Calculated properties

InZnSc(11-20) (space group P6_3mc) (4.5 Å slab) was studied in r²SCAN, where its work function Φ equals 4.15 eV.
A neutral Pb-on-Sn antisite (PbSn) (site 1 of 2) in SnPbO3 (space group C2/c) (40-atom host supercell, chemical potentials taken from the elemental phases) was studied in r²SCAN+rVV10, where its formation energy equals 2.93 eV.
The (110) surface of MgZr3Pt2PdAl2 (space group Amm2) (3.5 Å film) was studied in r²SCAN, where its EA equals 3.65 eV.
The (110) surface of Pb5S4Se (space group I4/m) (13.3 Å film) was studied in r²SCAN, where its EA equals 3.26 eV.
GaZnMn2(110) (space group Fm-3m) (8.3 Å slab) was studied in HSE, where its net magnetization equals 2.09 μB/atom.
Tl substituting for Sn in α-SnO (space group P4/nmm) (12.5% Tl) was studied in OFR2, where its density of states within about 0.4 eV of the Fermi energy equals 0.109 states/eV per atom.
Substitutional Se on the S site (SeS) (next to 6 Y) in Y2SrS3 (space group P-3m1) (1 of 12 replaced) was studied in HSE, where its density of states within about 0.4 eV of the Fermi energy equals 0.264 states/eV per atom.
Within GGA-PBEsol, substitutional Fe on the Ru site (FeRu) in Al5RuMo2 (space group P4/mmm) (1 of 4 replaced) is found to have a density of states within about 0.4 eV of the Fermi energy of 0.666 states/eV per atom, a spin polarisation of the electronic states near the Fermi level of -1.38 % and a largest local spin magnetic moment μ_spin of 2.061 μ_B.
Hg substituting for Cd in Cd2MnSbO6 (space group C2/m) (1 in 8) was studied in r²SCAN (remark: not the ground state), where its ΔE_sub equals 2.09 eV.
IrY2Ge(010) (space group P2_1/m) (8.2 Å slab) was studied in r²SCAN, where its density of states within about 0.2 eV of the Fermi energy equals 0.714 states/eV per atom.
Within r²SCAN+rVV10, a neutral missing W atom (VW) (14-fold site) in CrW8 (space group I4/mmm) (27 atoms/cell) is found to have a density of states within about 0.4 eV of the Fermi energy of 0.536 states/eV per atom.
Within MS-B86bl, a neutral Ti-on-Co antisite (TiCo) in Al3Co2Ti (space group P4/mmm) (24 atoms/cell) is found to have a density of states within about 0.4 eV of the Fermi energy of 0.637 states/eV per atom.
Within r²SCAN, H substituting for O (next to 2 Sc and 1 Ta) in wolframite-type ScTaO4 (space group P2/c) (1 in 16) (remark: doubtful: two programs disagree under PBEsol) is found to have a largest local spin magnetic moment μ_spin of 0.356 μ_B.
Within rMS-RPBEl, O substituting for N in Hf2InN (space group R-3m) (1 in 7) is found to have a density of states within about 0.4 eV of the Fermi energy of 0.380 states/eV per atom.
A neutral Na vacancy (6-fold site) in Na16Ba6N (space group Im-3m) (46-atom cell, from the pure elements) was studied in r²SCAN, where its formation energy equals 0.52 eV.
Within HSE, Rb4FrH5 (space group Immm) is found to have a calculated energy band gap of 3.52 eV.
NiLaGe(100) (space group P4/nmm) (8.4 Å slab) was studied in GGA-PBEsol, where its calculated energy band gap equals 0.00 eV.
Within HSEsol, Zn2PtPd3 (space group P4/mmm) is found to have a cell volume per atom of 13.9 Å³ per atom.
Within HSE, a neutral Ag vacancy (11-fold site) in TiAg2Cu3Al4 (space group Cm) (30-atom cell, from the pure elements) (remark: doubtful: it includes the strain energy of another functional's geometry) is found to have a formation energy of 0.43 eV.
Within MS0, Al2AuTi (space group P4/mmm) is found to have a density of states within about 0.4 eV of the Fermi energy of 0.454 states/eV per atom.
SnInAu2 (space group R3m) was studied in HSE, where its calculated energy band gap equals 0.00 eV.
A neutral missing S atom (VS) (next to 1 Bi and 5 Sr) in BiSr3S4 (space group I4/mmm) (32-atom host supercell, chemical potentials taken from the elemental phases) was studied in MACE-MPA-0 (machine-learned potential), where its formation energy equals 2.28 eV.
Within GGA-PBEsol, ZnCuHf (space group P-62m) is found to have a cell volume per atom of 15.3 Å³ per atom.
Within HSE, a neutral O self-interstitial (O(i)) in ZrY6O12 (space group R-3) (38 atoms/cell) is found to have a density of states within about 0.4 eV of the Fermi energy of 0.505 states/eV per atom.
Within SG4, substitutional Hf on the Zr site (HfZr) (site 1 of 3) in NbZr6C7 (space group R-3m) (1 of 18 replaced) (remark: doubtful: it includes the strain energy of another functional's geometry) is found to have a ΔE_sub of -0.19 eV.
Within GGA-PBEsol, Sc2AlSi2 (space group P4/mbm) is found to have a c33 of 177.2 GPa, a c44 of 104.3 GPa, a Poisson's ratio (Voigt–Reuss–Hill average) of 0.205, a longitudinal sound velocity v_l (polycrystalline) of 7.965 km/s, a v_t (polycrystal) of 4.852 km/s and a θ_D from elastic constants of 620.4 K.
Ra2PdO3 (space group Immm) was studied in GGA-PBEsol, where its density of states within about 0.2 eV of the Fermi energy equals 0.185 states/eV per atom.
Cu5Pd4(010) (space group Immm) (8.0 Å slab) was studied in GGA-PBEsol, where its density of states within about 0.2 eV of the Fermi energy equals 0.668 states/eV per atom.
Substitutional Se on the Te site (SeTe) (3-fold site) in Sb4Te3 (space group R-3m) (1 of 12 replaced) was studied in vdW-DF-cx, where its calculated electronic gap between occupied and empty levels equals 0.000 eV.
Within GGA-PBEsol, Sn substituting for Pd (site 1 of 2) in D022 NbPd3 (space group I4/mmm) (1 in 27) is found to have a density of states within about 0.4 eV of the Fermi energy of 0.502 states/eV per atom.
Within r²SCAN, substitutional Rh on the Nb site (RhNb) in fergusonite NbYO4 (space group C2/c) (1 of 4 replaced) is found to have a unit-cell parameter a of 6.935 angstrom, a lattice parameter b of 10.94 angstrom, a c-axis length of 5.048 angstrom, a mean distance between the dopant and its 4 nearest neighbours of 1.905 angstrom and a relative change in volume per atom of -0.776 %.
Cd6STe5 (space group C222) was studied in HSE, where its calculated largest E_g near the Fermi energy equals 1.476 eV and its calculated electronic gap between occupied and empty levels equals 1.476 eV.